| Crystal | Space group | Functional | Static dielectric constant κ |
|---|---|---|---|
| HgLi$_{2}$Se$_{4}$Si | I$\bar{4}$2m, no. 121 | r²SCAN | 11.5 |
| KNaSbH | P3m1 | GGA-PBEsol | 13.0 |
| BeTe$_{2}$Zn | P3m1, no. 156 | GGA-PBEsol | 9.7 |
| Mg2GeO4 | Imma | GGA-PBEsol | 8.7 |